compound, symmetry, theory, "E_inv (G0W0, negative for inverted bands) [eV]", G0W0 class margin [eV], lasting inversion energy from one-shot GW [eV]
As2Au2CaSr, P-3m1, G₀W₀@HSE06 with spin-orbit coupling, -0.93, 0.08, -0.08
BiCdNa, P6_3mc, G₀W₀@HSE06 with spin-orbit coupling, -0.38, 0.38, 0.00
As3BiGa4, P-43m, G₀W₀@HSE06 with spin-orbit coupling, 0.15, 0.15, 0.15
Si4W3, I4/mmm, G₀W₀@HSE06 with spin-orbit coupling, -0.90, 0.05, -0.05